{"formula": "Bi2Sb2SeSTe4", "sg": "Cm", "xc": "DFT (r2SCAN)", "reciprocal of the direction-averaged inverse hole effective mass [m_0]": 0.417, "E_mix (ref. BiSbSeTe2 and BiSbSTe2, both Cm) [meV/atom]": -0.118}
{"formula": "MgLiBi", "sg": "F-43m", "xc": "PET-OMat-S (machine-learned potential)", "formation energy [eV atom⁻¹]": -0.25}
{"formula": "Mg5SSe3Te (100) surface", "sg": "No. 44", "case": "film thickness 8.6 Å", "xc": "DFT (PBE)", "surface energy per unit area [J/m²]": 0.40}
{"formula": "Pb2Rh (101) surface", "sg": "No. 140", "case": "film thickness 8.8 Å", "xc": "DFT (PBEsol)", "work function φ [eV]": 4.09}
{"formula": "ZrO2 (zirconium(IV) oxide)", "sg": "No. 137", "case": "(100)-oriented surface, film thickness 5.4 Å", "xc": "DFT (PBE)", "electron affinity χ [eV]": 2.31, "experimental value": "ZrO2 (phase not stated): electron affinity = 2.5 eV"}
{"formula": "Cd2SiO4", "sg": "Pbam", "case": "(010) surface, 9.7 Å film", "xc": "PBEsol+D3", "calculated smallest direct gap [eV]": 0.496}
{"formula": "zinc-blende magnesium monoxide (110) surface", "case": "film thickness 21.2 Å", "xc": "HSE06+D3(BJ)", "calculated band-gap energy [eV]": 4.51, "experimental value": "bulk MgO (rocksalt, Fm-3m): band gap = 7.77 eV (300 K)"}
{"formula": "Sn2Pb2SSe2Te", "sg": "Pmmm", "xc": "DFT (PBEsol)", "remark": "doubtful: the cell and its end members may not have kept one structure", "E_mix (ref. Pb4SSe2Te and Sn4SSe2Te, both Pmmm) [meV/atom]": 7.425}